DFT results

When B on Si's site next to C on N's site in beta-Si3N4 (P63/m) (on the N site with 3 Si neighbours at a mean 1.73 Å, net spin 1 μB at charge +1 and 0 μB at charge 0) is calculated with DFT-r2SCAN (remark: from an extrapolated curve; such values missed their lab check), the relaxation energy in charge state +1, from the equilibrium geometry of charge state 0 is 1.75 eV and the Huang–Rhys factor in charge state +1, starting from the geometry of charge state 0 is 32. When interstitial Ni in α-Al2O3 (R-3c) (net spin 0 μB at charge 0 and 1 μB at charge -1) is calculated with DFT-HSE06 (remark: one charge is never the lowest (negative U); such values missed their lab check), the relaxation energy in charge state 0, from the equilibrium geometry of charge state -1 is 1.64 eV, the Huang–Rhys factor in charge state 0, starting from the geometry of charge state -1 is 41, the effective mode energy in charge state 0, one-dimensional 0/-1 configuration coordinate is 33 meV, the effective mode energy in charge state -1, one-dimensional 0/-1 configuration coordinate is 35 meV and the emission bandwidth at 0 K for hole capture by a center of charge -1 is 0.67 eV. We ran DFT-r2SCAN on a nearest-neighbor C_i–C_i pair in 4H-SiC (P6_3mc) (total magnetic moment 1 μB for q = +1 and 0 μB for q = 0) (remark: such values missed their lab check) and found that its relaxation energy in charge state +1, from the equilibrium geometry of charge state 0 is 0.38 eV, its Huang–Rhys factor in charge state +1, starting from the geometry of charge state 0 is 5.0, its effective mode energy in charge state +1, one-dimensional +1/0 configuration coordinate is 70 meV, its relaxation energy in charge state 0, from the equilibrium geometry of charge state +1 is 0.44 eV, its Huang–Rhys factor in charge state 0, starting from the geometry of charge state +1 is 5.3 and its effective mode energy in charge state 0, one-dimensional +1/0 configuration coordinate is 78 meV. When N on Si's site next to Se on Si's site in diamond cubic Si (Fd-3m) (net spin 0 μB at charge +1 and 1 μB at charge 0) is calculated with DFT-r2SCAN (remark: depends on the cell's size; such values missed their lab check), the relaxation energy in charge state +1, from the equilibrium geometry of charge state 0 is 0.02 eV, the Huang–Rhys factor in charge state +1, starting from the geometry of charge state 0 is 0.66, the effective mode energy in charge state +1, one-dimensional +1/0 configuration coordinate is 25 meV, the relaxation energy in charge state 0, from the equilibrium geometry of charge state +1 is 0.02 eV, the Huang–Rhys factor in charge state 0, starting from the geometry of charge state +1 is 0.64 and the effective mode energy in charge state 0, one-dimensional +1/0 configuration coordinate is 24 meV. We ran HISS on a nearest-neighbor Hf_In–v_O pair in bixbyite In2O3 (6-fold O-coordinated In site, mean distance 2.19 Å, total magnetic moment 1 μB for q = +2 and 0 μB for q = +1) (remark: the pair isn't bound at some charges; such values missed their lab check) and found that its relaxation energy in charge state +2, from the equilibrium geometry of charge state +1 is 0.99 eV, its Huang–Rhys factor in charge state +2, starting from the geometry of charge state +1 is 44, its effective mode energy in charge state +2, one-dimensional +2/+1 configuration coordinate is 19 meV and its effective mode energy in charge state +1, one-dimensional +2/+1 configuration coordinate is 19 meV. We ran HISS on Sb on N's site in wurtzite AlN (P63mc) (net spin 0 μB at charge 0 and 1 μB at charge -1) (remark: such values missed their lab check) and found that its relaxation energy in charge state 0, from the equilibrium geometry of charge state -1 is 1.43 eV, its Huang–Rhys factor in charge state 0, starting from the geometry of charge state -1 is 30, its effective mode energy in charge state 0, one-dimensional 0/-1 configuration coordinate is 44 meV, its effective mode energy in charge state -1, one-dimensional 0/-1 configuration coordinate is 46 meV and its emission bandwidth at 0 K for hole capture by a center of charge -1 is 0.65 eV. We ran HISS on P on O's site in wurtzite ZnO (P63mc) (net spin 0 μB at charge +1 and 1 μB at charge 0) (remark: one charge is never the lowest (negative U); a lower electronic state was found; such values missed their lab check) and found that its relaxation energy in charge state +1, from the equilibrium geometry of charge state 0 is 1.40 eV. We ran DFT-HSE06 on a nearest-neighbor Ca_Ga–v_O pair in beta-Ga2O3 (3 Ga around the O site (mean 1.91 Å) and 6 O around the Ga site (mean 2.00 Å), M = 1 μ_B for charge +2, 0 μ_B for charge +1, charge +2 in its metastable form) (remark: from an extrapolated curve; such values missed their lab check) and found that its relaxation energy in charge state +2, from the equilibrium geometry of charge state +1 is 0.93 eV and its Huang–Rhys factor in charge state +2, starting from the geometry of charge state +1 is 26. We ran DFT-HSE06 on the Fe_i defect in monoclinic HfO2 (total magnetic moment 2 μB for q = 0 and 1 μB for q = -1) (remark: such values missed their lab check) and found that its relaxation energy in charge state 0, from the equilibrium geometry of charge state -1 is 0.79 eV, its Huang–Rhys factor in charge state 0, starting from the geometry of charge state -1 is 32, its effective mode energy in charge state 0, one-dimensional 0/-1 configuration coordinate is 18 meV, its relaxation energy in charge state -1, from the equilibrium geometry of charge state 0 is 1.05 eV, its Huang–Rhys factor in charge state -1, starting from the geometry of charge state 0 is 35 and its effective mode energy in charge state -1, one-dimensional 0/-1 configuration coordinate is 24 meV. We ran DD-r2SCAN on Fe on Zr's site in monoclinic ZrO2 (P21/c) (net spin 6 μB at charge +2 and 5 μB at charge +1) (remark: from an extrapolated curve; such values missed their lab check) and found that its relaxation energy in charge state +2, from the equilibrium geometry of charge state +1 is 1.14 eV and its Huang–Rhys factor in charge state +2, starting from the geometry of charge state +1 is 28. We ran DFT-HSE06 on Ag on C's site in C (Fd-3m) (net spin 3 μB at charge 0 and 2 μB at charge -1) (remark: the spin is unsure; such values missed their lab check) and found that its relaxation energy in charge state 0, from the equilibrium geometry of charge state -1 is 0.15 eV, its Huang–Rhys factor in charge state 0, starting from the geometry of charge state -1 is 3.9, its effective mode energy in charge state 0, one-dimensional 0/-1 configuration coordinate is 37 meV, its relaxation energy in charge state -1, from the equilibrium geometry of charge state 0 is 0.12 eV, its Huang–Rhys factor in charge state -1, starting from the geometry of charge state 0 is 3.5 and its effective mode energy in charge state -1, one-dimensional 0/-1 configuration coordinate is 35 meV. When the Ca_Sn defect in rutile SnO2 (total magnetic moment 2 μB for q = 0 and 1 μB for q = -1) is calculated with DFT-r2SCAN (remark: the spin is unsure; a lower electronic state was found; such values missed their lab check), the relaxation energy in charge state 0, from the equilibrium geometry of charge state -1 is 0.33 eV, the Huang–Rhys factor in charge state 0, starting from the geometry of charge state -1 is 5.8, the effective mode energy in charge state 0, one-dimensional 0/-1 configuration coordinate is 24 meV, the relaxation energy in charge state -1, from the equilibrium geometry of charge state 0 is 0.35 eV, the Huang–Rhys factor in charge state -1, starting from the geometry of charge state 0 is 6.2 and the effective mode energy in charge state -1, one-dimensional 0/-1 configuration coordinate is 27 meV.